First-principles data

tetragonal Co4PdPt3 (space group I4/mmm) | GGA-PBEsol | DOS within ~0.2 eV of EF 1.110 states/eV per atom | spin polarisation in the vicinity of the Fermi level -64.43 % | max. atomic spin moment ms 1.868 μ_B
monoclinic NbNi4Ga (space group C2/m) | HSE (remark: doubtful: it relaxed to a cell whose proportions differ from the given one's by over 8%) | DOS within ~0.2 eV of EF 0.451 states/eV per atom | modulus of rigidity (Hill average) 49.96 GPa | modulus of elasticity (Hill average) 138.0 GPa | Poisson's ratio νH in the Hill approximation 0.381 | polycrystalline longitudinal sound velocity 5.366 km s⁻¹ | transverse sound velocity vt of the polycrystalline aggregate 2.351 km s⁻¹
hexagonal HfTaCSb (space group P6_3mc) | HISS+SOC | DOS within ~0.2 eV of EF 0.173 states/eV per atom
hexagonal Zr2CN (space group P6_3/mmc), on the lattice of Nb2CN | r²SCAN | DOS within ~0.2 eV of EF 0.317 states/eV per atom